Simulation summary

Compound  Space group  Case  Functional  Remark  Top optical phonon [cm-1]
MoMnFeAl  P4mm  +3.6% biaxial strain in the (100) plane, other dimensions held  HSE06  without LO-TO splitting  341